Calculated properties

Task: estimate the SevenNet-0 (machine-learned potential) result for ordered Sn0.5Ge0.5Se0.125S0.125Te0.75 in No. 2 (remark: doubtful: the cell and its end members may not have kept one structure).
Answer: energy relative to the composition-weighted average of Sn2Ge2SeTe3 and Sn2Ge2STe3 in their C2/m forms 0.645 meV per atom